Computed values

Ca3BCNCl2 in Pnma by DFT (r2SCAN) → bulk modulus 59 GPa
In2Cs3Cl6 in I4/mmm by r2SCAN+rVV10 → volume 33.3 Å³/atom
Na2GeOS2 in Cmc21 by DFT (r2SCAN) → field gradient Vzz (S) 16.1 ×10²¹ V/m², field gradient's asymmetry (S) 0.01, quadrupole coupling size (S) 27.0 MHz, highest NQR line (S) 13.5 MHz
AuV6Sb in Pm-3 by DFT (r2SCAN) → electrons per atom (filled shells, Sb 5p) 3.8, band centre from the Fermi level (filled shells, Sb 5p) -4.57 eV
PdFeSc2C in P4/mmm by DFT (r2SCAN) → volume 15.2 Å³/atom
Ni3Sc2Sr in P4/mmm by DFT (r2SCAN) → width of hyperbolic range 0.00 eV, mean interband ε2 from 800 to 2500 nm 26
Na2NiSe2O8 in P-1 by r2SCAN+U → nearest neighbours (Se–O) 1.63 Å, nearest neighbours (Ni–O) 2.02 Å, nearest neighbours (Na–O) 2.32 Å
CaSe2O5 in Pbca by DFT (r2SCAN) → bulk over shear modulus 1.34, longitudinal sound speed 4.19 km/s, transverse sound speed 2.56 km/s, mean sound speed 2.83 km/s, Debye temperature 341 K, minimum lattice thermal conductivity 0.85 W/(m K)
V4GeAsN2 in P-6m2 by DFT (r2SCAN) → quadrupole coupling size (As) 89.1 MHz, highest NQR line (As) 44.6 MHz, field gradient Vzz (N) 0.03 ×10²¹ V/m²
BiZnY4 in F-43m by DFT (r2SCAN) → field gradient Vzz (Zn) 6.14 ×10²¹ V/m², field gradient's asymmetry (Zn) 0.00, quadrupole coupling size (Zn) 18.1 MHz, highest NQR line (Zn) 5.43 MHz, field gradient Vzz (Bi) -27.2 ×10²¹ V/m², field gradient's asymmetry (Bi) 0.00
WBe22 in Fd-3m by DFT (r2SCAN) → volume 8.4 Å³/atom
AgMnLa2N in P4/mmm by DFT (r2SCAN) → interband ε2 (0.5 eV) 30, interband ε2 (0.75 eV) 39, interband ε2 (1 eV) 30, interband ε2 (1.25 eV) 16, interband ε2 (1.5 eV) 13, interband ε2 (2 eV) 14
Bi2SnIn3Ca3 in P-62m by r2SCAN+rVV10 → plasma frequency 4.01 eV, rms Fermi velocity 6.49 ×10⁵ m/s, resistivity times mean free path 21.4 ×10⁻¹⁶ Ω m², lowest plasma frequency 3.08 eV, highest plasma frequency 4.40 eV, resistivity times mean free path along best axis 17.9 ×10⁻¹⁶ Ω m²
In2Ca3Si4 in C2/m by DFT (r2SCAN) → mean interband ε2 from 800 to 2500 nm 14
Sr2SiO3Cl2 in I4/m by DFT (r2SCAN) → electron density of states mass 0.48 m_e, effective density of conduction states at 300 K 8.2e+18 per cm³, distance to the next conduction band 0.97 eV, hole mass 6.0 m_e, hole density of states mass 8.8 m_e, effective density of valence states at 300 K 6.6e+20 per cm³
Bi3AgLa5 in P63/mcm by r2SCAN+rVV10 → plasma frequency 2.43 eV, rms Fermi velocity 2.80 ×10⁵ m/s, resistivity times mean free path 26.5 ×10⁻¹⁶ Ω m², lowest plasma frequency 1.70 eV, highest plasma frequency 3.45 eV, resistivity times mean free path along best axis 14.1 ×10⁻¹⁶ Ω m²